Simulation summary

Calculations on VCr3 (Fm-3m, cubic) with WC (remark: doubtful: it includes the strain energy of another functional's geometry) yield a mixing energy relative to V and Cr in the Im-3m structure of -67.88 meV per atom.